DFT results

DFT (PBE) predicts that MgOs2Si2 (I4/mmm) has a density of 9.47 g/cm³, an energy above competing phases of 35 meV/atom, a cohesive energy of 5.77 eV/atom and a states at Fermi level of 0.29 per eV per atom.
DFT (PBE) predicts that Zr3Ti2Si3 (P6_3/mcm, no. 193) has a density of 5.36 g/cm³, a cohesive energy of 6.21 eV/atom and a states at Fermi level of 0.48 per eV per atom.
r2SCAN meta-GGA predicts that Rb4Pb3P4S15 (P1, no. 1) has a density of 3.36 g/cm³, an energy above competing phases of 47 meV/atom and a cohesive energy of 3.45 eV/atom.
r2SCAN+rVV10 gives radium dibromide (Pnma, no. 62) a density of 5.95 g/cm³ and a cohesive energy of 4.06 eV/atom. When RaBr2 (Pnma) is measured, the density is 5.79 g/cm³.